| Compound | System | Method | Remark | d_min(O-Ru) [Å] | Mean QTAIM charge of the O solute atoms [e] | Mean Voronoi volume V_Vor per O impurity atom [Å3] |
|---|---|---|---|---|---|---|
| O at the 86° (8 -9 1 5)/(4 -3 -1 -15) asymmetric GB in hcp Ru | putative ground state, 7.72 solutes/nm² | r2SCAN meta-GGA | the solute changed the boundary's structure; a lower structure may exist | 1.97 | -0.96 | 12.0 |